With PBEsol+D3(BJ), we obtain for wurtzite aluminum nitride (remark: doubtful: it includes the strain energy of another functional's geometry) a formation energy per atom of -1.6 eV atom⁻¹. In the lab, it shows a formation enthalpy of -318.4 kJ/mol (wurtzite, 300 K). Calculations on TaY3O7 [Cmcm, no. 63] with MACE-MPA-0 (machine-learned potential) yield a formation energy per atom of -3.6 eV atom⁻¹. With DFT-PBEsol, we obtain for FeSr2H6 [Fm-3m, no. 225] a formation energy per atom of -0.6 eV atom⁻¹. Calculations on InTi [P4/mmm, no. 123] with PET-OMAD-S (machine-learned potential) yield a formation energy per atom of -0.2 eV atom⁻¹. Calculations on Sn2Si4C5Ge [Cm] with DFT-r2SCAN yield a formation energy per atom of 0.3 eV atom⁻¹. Calculations on a sheet of W2MoS4Se2 [Cm] (1 layer) with PBE+D3(BJ) yield a formation energy per atom of -0.8 eV atom⁻¹. With RPBE, we obtain for ZnRbBr3 [P63/mmc, no. 194] a formation energy per atom of -1.5 eV atom⁻¹. With DFT-PBEsol, we obtain for In2GaAl2P5 [R3m] a formation energy per atom of -0.4 eV atom⁻¹. Calculations on PtPd3Ge2Si2 [Cm, no. 8] with DFT-PBEsol (remark: doubtful: it includes the strain energy of another functional's geometry) yield a formation energy per atom of -0.6 eV atom⁻¹. With DFT-PBE, we obtain for Sn4Pt [Ccce, no. 68] a formation energy per atom of -0.3 eV atom⁻¹. Calculations on PdPtS2 [I4122] with MACE-MPA-0 (machine-learned potential) yield a formation energy per atom of -0.4 eV atom⁻¹. With RPBE+D3, we obtain for Ga3PAs2 [Imm2, no. 44] a formation energy per atom of -0.4 eV atom⁻¹.